* Mo3V8Nb (P3m1): r²SCAN volume-normalized absorption cross section of a small nanosphere in water (400–700 nm) 8.9 μm²/μm³, volume-normalized absorption cross section of a small nanosphere in water (700–1350 nm) 2.8 μm²/μm³
* PuU2Ca3N6 (C2/m): HSE06 calculated band gap in one spin channel 2.66 eV
* C12H12Cu2O4S4 (P21/c): r2SCAN+rVV10 second-order elastic constant C44 19.9 GPa, second-order elastic constant C55 16.0 GPa, second-order elastic constant C66 20.7 GPa, second-order elastic constant C15 3.2 GPa, second-order elastic constant C25 12.0 GPa, second-order elastic constant C35 -4.5 GPa
* Cu4NiCa (P-6m2): r²SCAN minimum nickel–copper bond distance d_min 2.45 Å, Cu–Cu nearest-neighbor distance 2.46 Å, minimum calcium–nickel bond distance d_min 2.89 Å
* UPdCaO6 (P-31c): r²SCAN ⟨V_Bader⟩(Ca) 12.3 Å^3, ⟨V_Bader⟩(Pd) 11.0 Å^3, ⟨V_Bader⟩(U) 14.4 Å^3, ⟨V_Bader⟩(O) 14.5 Å^3
* Pd6Ni2V (C2/m): r²SCAN Ni quadrupolar coupling constant C_Q (absolute value) 11.8 MHz, maximum nickel nuclear quadrupole resonance (NQR) frequency 5.99 MHz
* Zn9Ag2Mg (P6/mmm): r²SCAN ⟨V_Bader⟩(Mg) 6.4 Å^3, ⟨V_Bader⟩(Ag) 17.5 Å^3, ⟨V_Bader⟩(Zn) 16.1 Å^3
* HgNa2Te2 (Ibam): r2SCAN+rVV10 volume per atom 30 Å³/atom
* TlNa3F7 (Cm): HSE06 calculated band gap in one spin channel 5.69 eV
* Al2CaSi2 (P63/mmc): r²SCAN DOS at the Fermi level 0.15 per eV per atom
* Ba3SrNb2O9 (P-3m1): r²SCAN ⟨V_Bader⟩(Ba) 23.9 Å^3, ⟨V_Bader⟩(Sr) 15.3 Å^3, ⟨V_Bader⟩(Nb) 9.0 Å^3, ⟨V_Bader⟩(O) 14.5 Å^3
* Y4Pd2Cu (R-3m): r²SCAN formation energy per atom -0.5 eV atom⁻¹
* BiCsSe2 (R3m): r2SCAN shifted to the HSE06 gap + spin-orbit coupling refractive index in the long-wavelength limit 3.09, ε_∞ 9.58, n(589 nm) 3.71, zero-frequency electronic birefringence Δn(0) 0.318, birefringence at 589 nm 0.492, absorption threshold for vertical transitions at α = 1 μm⁻¹ 1.53 eV
* Ga6Sc2Ca (P6/mmm): r²SCAN V_zz(Ca) 0.03 ×10²¹ V/m², V_zz(Sc) -0.76 ×10²¹ V/m², EFG asymmetry parameter η at the Sc site 0.00, Sc quadrupolar coupling constant C_Q (absolute value) 4.04 MHz, maximum scandium nuclear quadrupole resonance (NQR) frequency 0.866 MHz, V_zz(Ga) 4.71 ×10²¹ V/m²
* Mg3CaBa4 (Pmmm): r²SCAN lightness in the CIE L*a*b* color space 75, CIELAB a* 0.00, CIE 1976 b* coordinate 1, C*_ab 1
* VZnO3 (P-1): r2SCAN+U valence-band hole effective mass at an angle of 16° to a 3.0 m0, hole mass along an axis tilted 17° from [1−10] 9.8 m0
* Co5Hf4Sc (P4/mmm): r²SCAN volume per atom 16 Å³/atom
* Fe3O2F4 (C2): r2SCAN+U second-order elastic constant C11 233 GPa, second-order elastic constant C12 68.6 GPa, second-order elastic constant C13 110 GPa, second-order elastic constant C22 323 GPa, second-order elastic constant C23 74.5 GPa, second-order elastic constant C33 232 GPa
* Rh4La3P4 (Immm): r²SCAN shear modulus μ 66.9 GPa, Young modulus 173 GPa, Poisson coefficient 0.29, mass density 7.72 g cm⁻³, bulk modulus −V(∂P/∂V) 137 GPa, Ranganathan–Ostoja-Starzewski anisotropy index 0.08
* Rb3Dy2YS6 (C2/m): r2SCAN+rVV10 shifted to the HSE06 gap refractive index in the long-wavelength limit 2.15, ε_∞ 4.60, n(589 nm) 2.24, zero-frequency electronic birefringence Δn(0) 0.083, birefringence at 589 nm 0.105, Abbe number (ν_d) 16
* NpNaF5 (C2/c): r²SCAN formation energy per atom -3.7 eV atom⁻¹
* Zn2NiV (P4/mmm): r²SCAN volume-normalized absorption cross section of a small nanosphere in water (400–700 nm) 11 μm²/μm³, volume-normalized absorption cross section of a small nanosphere in water (700–1350 nm) 4.1 μm²/μm³
* V2Ta4Si3C3 (C2/c): r²SCAN magnitude of the V spin magnetic moment with spin-orbit coupling 0.30 μB
* MgSc2 (P-3m1): r²SCAN volume-normalized absorption cross section of a small nanosphere in water (400–700 nm) 18 μm²/μm³, volume-normalized absorption cross section of a small nanosphere in water (700–1350 nm) 5.6 μm²/μm³